| formula | symmetry | system | method | remark | result |
|---|---|---|---|---|---|
| I⁻ formation from gaseous SiHFI by electron-induced ion-pair dissociation, leaving SiHF⁺ | - | - | CCSD(T)//ωB97X-D3(BJ) | not checked against measurements | thermochemical threshold energy at 0 K 8.35 eV |
| a free-standing (001) film of 6 cation layers cut from tetragonal (P42/nmc) HfO2 | - | indexed on a 3.6 × 3.6 × 5.2 Å cell, with 1 × (O replaced by 2 Cl) on each face per 25 Å² cell | PBEsol on r²SCAN+rVV10 geometries | not checked against measurements; the film left that phase as it relaxed, and what it became depends on the search | excess energy per surface area (mean of both faces, relative to the crystal and free HCl and H2O at 0 K) 0.661 J/m²; energy relative to the bulk monoclinic (P21/c) phase and free HCl and H2O at 0 K 309.7 meV per cation; energy change from the bare film (per O replaced by 2 Cl, taking up HCl and giving off H2O, negative if favorable) -1.242 eV; magnitude of the difference between its faces' vacuum levels 0.99 eV |
| SiH3SiH2SiH2 adsorbed on Si-terminated PtSi(011) (axes b < a < c) | - | - | rev-vdW-DF2 | - | shortest bond from adsorbate Si to surface Si 2.35 Å; longest Si-H bond length within the adsorbate 1.50 Å; longest Si-Si bond length within the adsorbate 2.36 Å |
| surface-bound OH on the (321) facet of molybdenum | - | supercell area of 1.11 nm² | RPBE//rev-vdW-DF2 | - | mean formation energy per adsorbate (0.9 per nm², against H2O(g) and H2(g)) -1.45 eV; mean formation energy per adsorbate (3.6 per nm², against H2O(g) and H2(g)) -1.43 eV; mean formation energy per adsorbate (5.4 per nm², against H2O(g) and H2(g)) -1.35 eV; mean formation energy per adsorbate (7.2 per nm², against H2O(g) and H2(g)) -1.17 eV; mean formation energy per adsorbate (9.0 per nm², against H2O(g) and H2(g)) -1.06 eV; mean formation energy per adsorbate (10.8 per nm², against H2O(g) and H2(g)) -0.94 eV |
| model native oxide of W: a-WO3, 4.1 OH nm⁻² | - | reaction [C4H12NSi]H* + Ru(EtCp)2 → [C4H12NSi]Ru(EtCp)* + EtCpH (Ru(EtCp)2 = bis(ethylcyclopentadienyl)ruthenium) at a full inhibitor layer of bis(dimethylamino)dimethylsilane (bound by SiMe2(NMe2)2 + 2 H* → SiC4H13N* + C2H7N; 2.0 per nm²), surface cell area 1.46 nm², p = 10 Pa | transition-state theory on rev-vdW-DF2//r²SCAN+rVV10 | not checked against measurements; a structure isn't fully relaxed; from a constrained structure, not a true saddle; one patch of a glass that a learned potential made; with estimated vibrations | Arrhenius activation energy of the reaction from the adsorbed state (250 °C) 4.64 eV; log10 of the rate constant of the reaction from the adsorbed state in s⁻¹ (250 °C) -31.5; log10 of the reaction probability per collision (250 °C) -44.1 |
| lanthanum and niobium co-doped tetragonal-phase ZrO2 (P42/nmc), at 3.12% and 3.12% of cation sites, respectively | - | fully relaxed Zr30LaNbO64 supercell, one special quasi-random structure | r²SCAN | not checked against measurements | mean optical permittivity 5.08 |
| one Ru atom on free-standing monolayer 1H-WS2 with one S vacancy in the upper face | - | - | HSE06+rVV10 on r²SCAN+rVV10 geometries | the same calculation in r2SCAN+rVV10 missed its lab check | binding energy (at its deepest site, against the free atom, positive if bound) 4.70 eV; energy relative to the free atom (at the transition state for passing through) 0.55 eV; energy relative to an adatom on the pristine sheet (at its deepest site) -2.47 eV; energy relative to an adatom on the pristine sheet (at the transition state for passing through) 2.78 eV |
| ruthenium aluminide | Pm-3m | Fe diffusing by the vacancy mechanism, Ru-site substitutional–vacancy pair, vacancy also on the Ru site | RPBE on r²SCAN geometries | not checked against measurements; an upper bound; activation energies built on it missed their lab check | migration barrier (in all three dimensions) 2.15 eV; top of the highest hop in which the guest moves (above the lowest guest-vacancy pair) 1.81 eV |
| ordered Hf0.5Zr0.5O2 | Pc | vacancy–H defect pair (V_Zr–H_i), ordered alloy, ground-state structure in each charge state | r²SCAN | not checked against measurements | relaxation volume (charge -3, Fermi level at the valence band top) 6.4 Å³; relaxation volume (charge -3, Fermi level at the conduction band bottom) 0.2 Å³; slope of the formation energy with tensile biaxial strain in the (001) plane (charge -3, Fermi level at the valence band top) -43 meV/%; slope of the formation energy with tensile strain under uniaxial stress along [100] (charge -3, Fermi level at the valence band top) 36 meV/% |
| gas-phase dissociation Pd(O2CH)2⁻ → Pd(O2CH)⁻ (rearranged) + O2CH | - | - | ωB97M-V//ωB97X-D3(BJ) | not checked against measurements | dissociation energy at 0 K 4.37 eV |
| Chevrel-phase Mo6LuSe8 | - | r²SCAN geometry | r²SCAN | - | product ρλ of resistivity and mean free path (constant mean free path, along a) 110 ×10⁻¹⁶ Ω m²; product ρλ of resistivity and mean free path (constant mean free path, along c) 25.1 ×10⁻¹⁶ Ω m²; product ρλ of resistivity and mean free path (constant mean free path, from the conductivity's mean over directions) 51.6 ×10⁻¹⁶ Ω m² |
| amorphous In-Zn oxide (In:Zn = 1:1) | - | Zn atom (bonded to 4 O; 2.59 Å from the defect) at interstitial H (charge -1; as a hydroxyl; nearest metals Zn at 2.4 Å, Zn at 2.6 Å, Zn at 2.7 Å, Zn at 2.7 Å and Zn at 2.9 Å) | LAK on r²SCAN geometries | such values missed their lab check; a learned potential made the glass; it may ionize in a larger cell; metals trap two of the electrons, and in HSE06 such forms are almost never as stable as charge +1; includes a lasting rearrangement of the glass | quadrupole coupling C_Q of ⁶⁷Zn 28.2 MHz |
| CHFBr⁻ formation by electron attachment to gas-phase CHF2Br with loss of a neutral fluorine atom | - | - | PBE0-D3(BJ)//ωB97X-D3(BJ) | not checked against measurements | thermochemical threshold energy at 0 K 3.73 eV |
| gas-phase dissociative ionization e⁻ + TiEtCl → TiCl + C2H5⁺ + 2 e⁻ | - | - | CCSD(T)//ωB97X-D3(BJ) | not checked against measurements | thermochemical threshold energy at 0 K 10.79 eV |
| polar orthorhombic (Pca21) HfO2 with Ti on 12.5% of the cation sites | - | unstressed, one Hf28Ti4O64 SQS, +P to −P along the lowest unconstrained path located, 32 f.u. switched | LDA | not checked against measurements; the saddle is unconfirmed | switching barrier 47.7 meV per formula unit |
| otherwise hydrogen-covered germanium (001)-(2×1) surface | - | reaction SiH2Cl2(g) → SiH2Cl* + Cl* (dissociative adsorption; SiH2Cl goes to the Ge atom and Cl to the Sn atom) at the two atoms of one dimer (bare Ge and bare Sn), 2.56 nm² supercell | HSE06-D3(BJ)//r²SCAN+rVV10 with a ωB97M-V cluster correction | not checked against measurements | adsorption energy before reaction (negative if bound) -0.60 eV; reaction energy (from the separated reactants to the product) -1.56 eV |